First-principles data

At the DD-r2SCANH level, HgInF3 (space group Pm-3m, No. 221) (remark: doubtful: the step to a band edge, which was taken from another method's bands, may not hold here) shows a theoretical energy band gap of 4.36 eV.
At the PBEsol level, Cu2NiPt (space group P4/mmm) shows a formation energy per atom of -0.06 eV per atom.